{"formula": "monoclinic Ac3Cu2O9Ru", "sg": "C2/m", "xc": "r²SCAN+U", "ΔH_f [eV per atom]": -2.4}
{"formula": "tetragonal B2C2Y", "sg": "I4/mcm", "xc": "r2SCAN meta-GGA", "CIE 1976 lightness": 54, "CIELAB a*": 4, "yellowness (b*)": -8, "CIELAB chroma": 9}
{"formula": "monoclinic Ag2Cs2NpTe4", "sg": "C2/m", "xc": "r²SCAN+rVV10 shifted to the HSE06 gap", "589 nm refractive index along an indicatrix axis inclined at 10° to a": 2.46, "refractive index at 589 nm in a direction 19° from the b axis": 2.65, "n(589 nm) at 22° from c": 2.71}
{"formula": "monoclinic C4H5O3F3", "sg": "C2", "xc": "HSE06 hybrid DFT", "computed E_g [eV]": 7.0}
{"formula": "hexagonal Ag3Mg3Pd2", "sg": "P-62m", "xc": "r2SCAN meta-GGA", "palladium 4d occupation number per atom": 9.7, "Pd 4d-band center vs. E_F (occupied states) [eV]": -3.12, "silver 4d occupation number per atom": 9.9, "Ag 4d-band center vs. E_F (occupied states) [eV]": -4.92}
{"formula": "monoclinic CrNO9RbU", "sg": "P21/c", "xc": "r²SCAN shifted to the HSE06 gap", "589 nm refractive index along an indicatrix axis inclined at 19° to a": 1.86, "b-axis refractive index at 589 nm": 1.88, "n(589 nm) at 13° from c": 1.90}
{"formula": "tetragonal AsSn4Te3", "sg": "P4/mmm", "xc": "r²SCAN+rVV10", "Fermi-level density of states g(E_F) in the presence of SOC [per eV per atom]": 0.39}
{"formula": "Mo3Al2GeSi3", "sg": "C2", "xc": "r2SCAN meta-GGA", "G [GPa]": 141, "modulus of elasticity [GPa]": 341, "Poisson ratio": 0.21, "density [g/cm3]": 6.50, "K [GPa]": 193, "elastic anisotropy (universal index)": 0.07}